First-principles data

With hybrid DFT (HSE06), we obtain for orthorhombic InNb₃ [Cmmm] a near-Fermi-level density of states (DOS, window half-width ≈ 0.2 eV) of 0.713 states/eV per atom.
With DFT (LDA), we obtain for cubic CoRhReSi [F-43m] (keeping the MnRhCoSi lattice) a near-Fermi-level density of states (DOS, window half-width ≈ 0.2 eV) of 1.367 states/eV per atom, a mean carrier speed at the Fermi energy of 2.226 10⁵ m/s, a spin polarization P close to the Fermi level of -36.96 % and a maximum local spin moment of 0.867 μ_B.
Calculations on tetragonal SnCo₂Rh [P4/mmm] with DFT-PBEsol yield a near-Fermi-level density of states (DOS, window half-width ≈ 0.2 eV) of 1.583 states/eV per atom, a mean carrier speed at the Fermi energy of 1.605 10⁵ m/s, a spin polarization P close to the Fermi level of -70.20 %, a polycrystalline shear modulus in the Voigt-Reuss-Hill approximation of 67.01 GPa, a polycrystalline Young's modulus (Hill) of 180.2 GPa and a C11 of 263.5 GPa.
With DFT (r2SCAN), we obtain for Pb3Si2C3 [Fmm2] a near-Fermi-level density of states (DOS, window half-width ≈ 0.2 eV) of 0.569 states/eV per atom.
Calculations on orthorhombic AlWTa [Fmm2] with DFT (r2SCAN) yield a near-Fermi-level density of states (DOS, window half-width ≈ 0.2 eV) of 0.390 states/eV per atom.
Calculations on RbMoTeO6 [P312] (+0.5% uniaxial strain along [0001]) with OFR2 yield a near-Fermi-level density of states (DOS, window half-width ≈ 0.2 eV) of 0.197 states/eV per atom.
With DFT (r2SCAN), we obtain for hexagonal InAg₅ [P-62m] a near-Fermi-level density of states (DOS, window half-width ≈ 0.2 eV) of 0.260 states/eV per atom, an intraband plasma frequency ωp (isotropic average) of 7.657 eV, a basal-plane Drude plasma energy ħω_p of 7.135 eV, a Drude plasma energy ħω_p along the c axis of 8.606 eV, a (ρλ)_avg over directions of 11.15 10⁻¹⁶ Ω m² and a basal-plane ρλ of 12.35 10⁻¹⁶ Ω m².
Calculations on cubic AuSb [Fm-3m] with LAK yield a near-Fermi-level density of states (DOS, window half-width ≈ 0.2 eV) of 0.508 states/eV per atom and a mean carrier speed at the Fermi energy of 12.58 10⁵ m/s.
Calculations on tetragonal WTi₂ [I4/mmm] (under biaxial strain of -3% in the (001) plane) with DFT (r2SCAN) yield a near-Fermi-level density of states (DOS, window half-width ≈ 0.2 eV) of 1.515 states/eV per atom, a mean carrier speed at the Fermi energy of 2.988 10⁵ m/s, an E_strain of 21.74 meV atom⁻¹ and a half-trace of the in-plane stress tensor (compression negative) of -7.400 GPa.
Calculations on tetragonal FeCeGe₃ [I4mm] (P = 5 GPa) with DFT (LDA) (remark: doubtful: the average over energy may be far from the value at the Fermi level itself, and can even change the other way) yield a near-Fermi-level density of states (DOS, window half-width ≈ 0.2 eV) of 0.957 states/eV per atom.
With AM05, we obtain for trigonal Mo₅Ti [P-3m1] (remark: doubtful) a near-Fermi-level density of states (DOS, window half-width ≈ 0.2 eV) of 0.499 states/eV per atom.
With LDA (VWN), we obtain for LaCuAlSi2 [I4mm] (on the lattice of LaPtAlSi2) a near-Fermi-level density of states (DOS, window half-width ≈ 0.2 eV) of 0.269 states/eV per atom.